Simulation summary

- Ga3Al2As5 in R3m, Sn substituting for As (site 2 of 5), 6.67% Sn: PBEsol computed gap between filled and empty levels 0.000 eV
- W$_4$SeTe$_7$ in Cm, I substituting for Te ($\mathrm{I_{Te}}$) (site 6 of 7), 1 in 14: r²SCAN+rVV10 computed gap between filled and empty levels 0.000 eV
- SnSb$_2$Se$_2$Te$_2$ in R3m, Pb substituting for Sb ($\mathrm{Pb_{Sb}}$) (3-fold site), 25% Pb: vdW-DF-C09 computed gap between filled and empty levels 0.000 eV
- rocksalt cadmium oxide, neutral Cd self-interstitial ($\mathrm{Cd_{i}}$), 32-atom cell: PBEsol computed gap between filled and empty levels 0.000 eV
- trigonal Te in P3221, Sb substituting for Te, 1 in 27: PBE+D3(BJ) computed gap between filled and empty levels 0.000 eV
- GaAlO$_3$ in R-3, N substituting for O ($\mathrm{N_{O}}$), 8.33% N: PBE0@PBE computed gap between filled and empty levels 2.940 eV, net spin moment of the cell 1 μB, largest spin moment on one atom 0.269 μB
- BaMn$_2$Sb$_2$ in I4/mmm, K substituting for Ba ($\mathrm{K_{Ba}}$), 1 in 5: PBEsol computed gap between filled and empty levels 0.000 eV
- InGaAlSb3 in P3m1, As substituting for Sb (next to 1 Al and 3 Ga), 1 in 12: PBEsol computed gap between filled and empty levels 0.000 eV
- Si$_6$Ge$_3$CSn$_2$ in P1, neutral C-on-Ge antisite ($\mathrm{C_{Ge}}$) (next to 1 C), 36-atom cell: PBE computed gap between filled and empty levels 0.021 eV
- Zn$_2$HfSnO$_6$ in R3, Au substituting for Zn ($\mathrm{Au_{Zn}}$) (site 2 of 2), 25% Au: PBEsol computed gap between filled and empty levels 0.000 eV
- CdHg$_3$Te$_4$ in Pmm2, Ga substituting for Hg ($\mathrm{Ga_{Hg}}$) (site 1 of 4), 16.7% Ga: RPBE computed gap between filled and empty levels 0.000 eV
- ZnGeN$_2$ (zinc germanium nitride) in P3m1, Bi substituting for Zn ($\mathrm{Bi_{Zn}}$), 25% Bi: r2SCAN computed gap between filled and empty levels 0.000 eV
- Ga3As2Sb in P3m1: PBEsol computed gap between filled and empty levels 0.000 eV
- Cd$_3$Hg$_3$S$_2$Se$_4$ in P3m1, Sb substituting for Se ($\mathrm{Sb_{Se}}$) (site 2 of 4), 8.33% Sb: HSE06 computed gap between filled and empty levels 0.000 eV
- SnSiS$_4$ in P-4m2, As substituting for S ($\mathrm{As_{S}}$) (next to 2 Si), 1 in 16: rVV10 computed gap between filled and empty levels 0.000 eV
- In$_3$Ga$_5$Sb$_8$ in Pm, neutral Ga vacancy ($\mathrm{V_{Ga}}$) (site 3 of 5), 32-atom cell: PBE computed gap between filled and empty levels 0.000 eV
- ScTaS$_6$ in Pm: r²SCAN+D3(BJ) computed gap between filled and empty levels 0.000 eV
- Sb$_4$AsPS$_4$ in Cm, Se substituting for S ($\mathrm{Se_{S}}$) (site 4 of 4), 1 in 12: PBEsol computed gap between filled and empty levels 0.000 eV
- Ge5SiN8 in R-3m, C substituting for N (next to 4 Ge), 1 in 16: PBE+D3 computed gap between filled and empty levels 0.000 eV
- SnGe$_7$ in P3m1, In substituting for Sn ($\mathrm{In_{Sn}}$), 1 in 4: GFN1-xTB (tight binding) computed gap between filled and empty levels 0.000 eV
- SnSi$_3$ in P-4m2, As substituting for Sn ($\mathrm{As_{Sn}}$), 1 in 8: r2SCAN computed gap between filled and empty levels 0.000 eV
- Co$_4$GeSi$_3$ in R3, Ni substituting for Co ($\mathrm{Ni_{Co}}$) (next to 6 Co, 1 Ge and 6 Si), 25% Ni: LDA computed gap between filled and empty levels 0.000 eV
- α-silicon nitride in P31c, C substituting for N ($\mathrm{C_{N}}$) (site 4 of 4), 1 in 16: PBE0@PBE computed gap between filled and empty levels 3.280 eV, largest spin moment on one atom 0.230 μB
- SiSn in P3m1, neutral Sn vacancy ($\mathrm{V_{Sn}}$) (site 1 of 3), 24-atom cell: r²SCANh (remark: doubtful: the moment doesn't fit the electron count, so bands are partly filled on this k-mesh) computed gap between filled and empty levels 0.000 eV, net spin moment of the cell 1 μB, largest spin moment on one atom 0.187 μB